First-principles data

crystal; symmetry; method; longitudinal sound speed of a polycrystal [km/s]; shear sound speed of a polycrystal [km/s]; Debye temperature from the elastic constants [K]
Si5C2N4; P31m; r2SCAN, from the elastic constants; 11.32; 7.04; 1046
Mg3Zn3Mn2Mo7ON14; P3m1; r2SCAN, from the elastic constants; 7.92; 4.43; 679
Mg4P6N12Te; I-43m; r2SCAN, from the elastic constants; 8.88; 4.82; 679
CsRbZrTe3; P2_1/c; r2SCAN, from the elastic constants; 2.32; 1.17; 105
Tm2CdO2Cl4; P-3m1; r2SCAN+D4, from the elastic constants; 3.12; 1.74; 184
SiB4O8; C2; r2SCAN, from the elastic constants; 10.53; 6.55; 1026
MgS; F-43m; r2SCAN+rVV10, from the elastic constants; 6.53; 3.15; 367
3R-CuAlO2; -; r2SCAN+U, from the elastic constants; 7.60; 4.03; 599
Ba2Re2O9; Pnma; r2SCAN, from the elastic constants; 2.94; 1.61; 205
Pt2TiO6; C2/m; r2SCAN, from the elastic constants; 5.44; 2.60; 367
LiCoSiO4; P4_122; r2SCAN+U, from the elastic constants; 8.85; 5.13; 823
GeB2O5; C2; r2SCAN, from the elastic constants; 7.70; 4.80; 727
CdBe4Te5; P-4m2; r2SCAN+rVV10, from the elastic constants; 4.33; 2.47; 279
Ca2MgSiTe; P4/nmm; r2SCAN, from the elastic constants; 5.18; 3.15; 344
Mg9HfV3O14; Pm; r2SCAN+U, from the elastic constants; 7.76; 4.74; 720
MgTe2; Pnnm; r2SCAN, from the elastic constants; 3.63; 1.98; 206
GaSCl; P2_13; r2SCAN, from the elastic constants; 2.40; 1.50; 162
Al2Ti2GeO9; C2/c; r2SCAN, from the elastic constants; 9.23; 5.08; 792
Pt2SnO6; Pm; r2SCAN, from the elastic constants; 4.09; 2.26; 270
Zn2InPS2; Cmc2_1; r2SCAN+rVV10, from the elastic constants; 5.18; 2.74; 327
Ba3LaAlGeO8; Pc; r2SCAN, from the elastic constants; 4.94; 2.75; 359
PtSiS; Pca2_1; r2SCAN, from the elastic constants; 5.66; 3.24; 419
TiPdPb; P-4m2; r2SCAN, from the elastic constants; 4.12; 1.93; 235
Ta2V4O9; P-3c1; r2SCAN, from the elastic constants; 6.17; 3.10; 463
CuRhO2; P63/mmc; r2SCAN+U, from the elastic constants; 5.87; 2.56; 370
K4ZnMnV4O14; P-4; r2SCAN+U, from the elastic constants; 4.72; 2.49; 320
ordered CdSe0.5S0.5; P-4m2; r2SCAN, from the elastic constants; 3.87; 1.76; 194
GaGeP; P3m1; r2SCAN, from the elastic constants; 5.87; 3.54; 418
Mg7Ge2Bi2; P-4m2; r2SCAN, from the elastic constants; 4.39; 2.60; 290
antifluorite K2O; Fm-3m; r2SCAN, from the elastic constants; 4.64; 2.47; 289
TaW2B; Cmcm; r2SCAN, from the elastic constants; 5.74; 3.32; 459
YGe2Si6O; R-3m; r2SCAN, from the elastic constants; 7.22; 4.33; 527